Calculated properties

beta-SrCN2 (space group R-3m) (+5.4% shear strain between [11-20] and [0001]) was studied in GGA-PBEsol, where its calculated band-gap energy equals 3.22 eV. Within DD-PBE0, rhombohedral Cd6S5Se (space group R3m) is found to have a calculated band-gap energy of 1.88 eV.